Simulation summary

Compound & Symmetry & System & Theory & Remark & Result \\
\hline
Cd2HgS3 & Imm2 & - & HSE06 & - & theoretical band gap 1.32 eV \\
rhombohedral Ni$_3$Pu & #166 & point defect Au$_{\mathrm{Ni}}$ (site 1 of 3), 11.1% Au doping & PBEsol & - & lattice constant a 4.946 Å; lattice constant c 24.19 Å; mean distance from the doped site to its 7 nearest neighbours 2.531 Å; change in volume per atom 5.540 % \\
tetragonal Ag$_3$Te$_2$ & #113 & (0 0 1) slab, t$_{film}$ = 5.1 Å & PET-OMAD-S (machine-learned potential) & - & surface energy 0.23 J/m2 \\
orthorhombic GePt$_2$ & #62 & - & PET-OMat-S (machine-learned potential) & - & volume 16.0 Å³/atom \\
orthorhombic La$_3$Sb$_4$Y & #65 & - & HISS & - & density of states within about 0.4 eV of the Fermi level 0.070 states/eV per atom \\
triclinic As$_2$Ba$_3$Hf$_3$P$_4$ & #2 & - & PBEsol & - & bulk modulus 75 GPa \\
Lu2TiO5 & Cmcm & - & r2SCAN & - & theoretical band gap 3.34 eV \\
monoclinic Ru$_2$V$_5$ & #12 & (1 0 0) slab, t$_{film}$ = 9.3 Å & PBEsol & - & work function 4.04 eV \\
tetragonal Hf$_2$MoSi$_2$ & #127 & (1 0 0) slab, t$_{film}$ = 13.2 Å & r2SCAN & - & surface energy 2.70 J/m2 \\
orthorhombic Hf$_3$Ni$_2$Ta & #42 & neutral point defect V$_{\mathrm{Hf}}$ (next to 7 Hf, 4 Ni and 4 Ta), supercell size: 36 atoms, reference: pure elements & r2SCAN & - & defect formation energy 2.09 eV \\
BaNi2Sn2O7 & I4/mmm & - & PBEsol & not the ground state & density of states within about 0.4 eV of the Fermi level 0.170 states/eV per atom; spin polarisation near the Fermi level -10.62 %; largest spin moment on one atom 1.509 μB \\
LaNi3Zn2 & Cmcm & (110) surface, 6.1 Å film & r2SCAN & - & mean distance to the nearest neighbour 2.426 Å; distance between the film's outermost nuclei 5.164 Å; shortest distance between two atoms 2.268 Å \\
orthorhombic CaMnOS & #36 & (1 0 0) slab, t$_{film}$ = 7.5 Å & PBEsol & not the ground state; doubtful: the cells may differ in a second way, such as a distortion that only some of them made, so their differences needn't come from the stated change & ionization energy 3.48 eV \\
Cs3TeO3F3 & R3 & S substituting for F, 1 in 9 & HSE06 & - & theoretical widest gap near the Fermi level 2.077 eV; theoretical gap between filled and empty levels 2.077 eV; net spin moment of the cell 1 μB; largest spin moment on one atom 0.466 μB \\
trigonal RbSTl & #156 & (11$\bar{2}$0) slab, t$_{film}$ = 10.7 Å & r2SCAN & - & surface energy 0.25 J/m2 \\
rock-salt ZrC & Fm-3m & Br substituting for C, 1 in 16 & rMS-RPBEl & doubtful: it includes the strain energy of another functional's geometry & substitution energy 2.16 eV \\
trigonal Al$_3$Pt$_2$ & #164 & point defect Ga$_{\mathrm{Al}}$ (6-fold site), on 1 of 27 sublattice sites & BEEF-vdW & - & substitution energy 0.70 eV \\
tetragonal In$_2$Pd$_3$Sc & #123 & - & r2SCAN & - & density of states within about 0.4 eV of the Fermi level 0.423 states/eV per atom \\
hexagonal Au$_2$PdZn$_3$Zr$_3$ & #189 & - & HISS & - & density of states within about 0.2 eV of the Fermi level 0.416 states/eV per atom \\
rhombohedral AlCoCu$_4$Ru$_2$ & #160 & point defect Pd$_{\mathrm{Ru}}$ (next to 3 Al, 1 Co, 7 Cu and 3 Ru), on 1 of 8 sublattice sites & AM05 & - & density of states within about 0.4 eV of the Fermi level 0.758 states/eV per atom; spin polarisation near the Fermi level -18.49 %; net spin moment of the cell 9.363 μB; largest spin moment on one atom 1.656 μB \\
triclinic AgCo$_8$CuRu$_6$ & #1 & - & r2SCAN & doubtful: it includes the strain energy of another functional's geometry & energy of formation 0.24 eV/atom \\
CaTl3 & Pm-3m & neutral B interstitial, 32-atom cell & HSE06 & - & density of states within about 0.4 eV of the Fermi level 0.473 states/eV per atom \\
tetragonal Ge$_2$Mn$_2$Yb & #139 & (1 0 0) slab, t$_{film}$ = 7.8 Å & HISS & - & net moment 1.56 μB/atom \\
tetragonal Mo$_2$NiTi$_3$ & #123 & neutral point defect V$_{\mathrm{Mo}}$, calculated in a cell of 24 atoms & r2SCAN & - & density of states within about 0.4 eV of the Fermi level 1.035 states/eV per atom \\
hexagonal GaLa$_3$MnSe$_7$ & #173 & - & PBEsol+DMFT & not the ground state & largest lasting moment of a d shell in the paramagnet 4.726 μB; largest instantaneous moment of a d shell 4.755 μB \\
half-Heusler MgPtSn & - & - & vdW-DF-C09 & - & density of states within about 0.4 eV of the Fermi level 0.423 states/eV per atom \\
monoclinic Cd$_2$Pb$_5$Se$_2$Te$_5$ & #8 & point defect Sb$_{\mathrm{Te}}$ (site 4 of 5), on 1 of 15 sublattice sites & PBEsol & doubtful & net spin moment of the cell 0.246 μB; largest spin moment on one atom 0.038 μB \\
Sr2PtI & - & (010) film, about 9 Å thick (on the ordered crystal's own axes) & SOGGA & - & work function 2.43 eV \\
rhombohedral Hf$_2$NZn & #166 & (11$\bar{2}$0) slab, t$_{film}$ = 4.8 Å & HSE06 & doubtful: it includes the strain energy of another functional's geometry & surface energy 2.05 J/m2 \\
trigonal BaNb$_4$O$_{15}$Pb$_2$Sr$_2$ & #156 & - & PBEsol & doubtful: the cell and its end members may not have kept one structure & energy of mixing from Ba3Pb2Nb4O15 and Sr3Pb2Nb4O15 in the P3m1 structure -3.040 meV/atom \\
hexagonal MoNb$_2$S$_8$Ta & #187 & neutral point defect V$_{\mathrm{S}}$ (site 4 of 4), calculated in a cell of 48 atoms & HSE06+D3(BJ) & - & density of states within about 0.4 eV of the Fermi level 0.217 states/eV per atom; spin polarisation near the Fermi level -50.17 %; net spin moment of the cell 7.405 μB; largest spin moment on one atom 0.575 μB \\
Cs2CaZn2S4 & C2/m & - & PBE0 & - & bulk modulus 30 GPa \\